Q: What does PBE give for ordered Hf$_{0.5}$Ti$_{0.5}$O$_2$ in P-4m2?
A: The length of lattice vector a is 3.501 Å, the cell parameter along the c axis is 5.234 Å, the D$_{calc}$ is 7.515 g cm⁻³, the ⟨d$_{NN}$⟩ is 1.985 Å and the minimum nearest-neighbour distance for Ti is 1.961 Å.
As measured, Hf0.5Ti0.5O2 (Pbcn) has a density of 7.21 g/cm³.